DFT results

With r²SCAN, we obtain for monoclinic Cu3Al (C2/m) a G of 49 GPa and a Young's modulus E of 133 GPa. Experimentally, Cu3Al (bcc, Im-3m) has a Young's modulus of 81.4 GPa (polycrystal, 873 K).
With r²SCAN, we obtain for cubic Na3BaTa4O12 (Im-3) a G of 115 GPa and a Young's modulus E of 271 GPa.
With r2SCAN+rVV10, we obtain for monoclinic In3AlTi2Se10 (Cm) a G of 22 GPa and a Young's modulus E of 56 GPa.
With r2SCAN+rVV10, we obtain for Si2(CN2)N2 (Cc) a G of 45 GPa and a Young's modulus E of 109 GPa.
Calculations on orthorhombic Zn3Ga2Te4 (Pmm2) with r2SCAN+rVV10 yield a G of 24 GPa and a Young's modulus E of 63 GPa.
Calculations on monoclinic In2Ga2GeSiAs3P (Cm) with r2SCAN+rVV10 yield a G of 42 GPa and a Young's modulus E of 105 GPa.
With r²SCAN, we obtain for Mg2WMoN4 (P-6m2) a G of 208 GPa and a Young's modulus E of 498 GPa.
Calculations on orthorhombic rhenium dioxide with r2SCAN+rVV10 yield a G of 169 GPa and a Young's modulus E of 427 GPa.
Calculations on orthorhombic ordered RbBr0.5Cl2.5 (Pmn21) with r2SCAN+rVV10 yield a G of 6 GPa and a Young's modulus E of 16 GPa.
Calculations on orthorhombic ErInO3 (Ibca) with r²SCAN yield a G of 62 GPa and a Young's modulus E of 165 GPa.
With r²SCAN, we obtain for hexagonal MgCu2 (P63/mmc) a G of 42 GPa and a Young's modulus E of 110 GPa. In the lab, MgCu2 (Fd-3m) shows a shear modulus of 36 GPa (Voigt average from measured stiffnesses).
With r²SCAN, we obtain for tetragonal Cr2Nb8Mo4O7 (P4/mmm) a G of 113 GPa and a Young's modulus E of 295 GPa.
Calculations on tetragonal AgZn3 (P-4m2) with r²SCAN yield a G of 58 GPa and a Young's modulus E of 145 GPa.
With r2SCAN+rVV10, we obtain for monoclinic Cs8Cd9Te15 (Cm) a G of 8 GPa and a Young's modulus E of 20 GPa.
Calculations on orthorhombic Mg6NbO8 (Cmmm) with r²SCAN yield a G of 106 GPa and a Young's modulus E of 257 GPa.
Calculations on orthorhombic HoCuO3 (Pbcm) with r2SCAN+U yield a G of 71 GPa and a Young's modulus E of 183 GPa.
Calculations on monoclinic Ba8In8O19 (Cm) with r²SCAN yield a G of 42 GPa and a Young's modulus E of 109 GPa.
Calculations on tetragonal Zr2SnGeTe2 (P4/nmm) with r²SCAN yield a G of 59 GPa and a Young's modulus E of 147 GPa.
With r²SCAN, we obtain for Mg2SbN3 (Imm2) a G of 63 GPa and a Young's modulus E of 162 GPa.
Calculations on monoclinic Al32O47 (C2) with r²SCAN yield a G of 160 GPa and a Young's modulus E of 396 GPa.
Calculations on hexagonal MoGaAl4 (P6322) with r²SCAN yield a G of 99 GPa and a Young's modulus E of 236 GPa.
With r²SCAN, we obtain for orthorhombic Rh2TeO6 (Pnnm) a G of 108 GPa and a Young's modulus E of 276 GPa.
Calculations on tetragonal MgHg2In6P5S4 (I-4m2) with r2SCAN+rVV10 yield a G of 18 GPa and a Young's modulus E of 50 GPa.
With r2SCAN+U, we obtain for monoclinic CdZn3Ni4Pd2Pt2O16 (C2) a G of 56 GPa.